{"compound": "S substituting for Ni at the coincidence interface of Pnma NiSi(010) with Ta-terminated WC-type TaN(0001)", "system": "one solute atom per 1.42 nm², matched at 5:19 surface cells, rotated by 7.4°, TaN strained by 3.5% and -3%", "method": "PBEsol", "remark": "the same calculation in r2SCAN missed its lab check; an idealized interface, with no sites tried inside the TaN; the conductor would break within itself first", "ΔW_sep per solute atom (Rice-Wang), solute on the TaN fracture surface, negative for embrittlement [eV]": -3.39}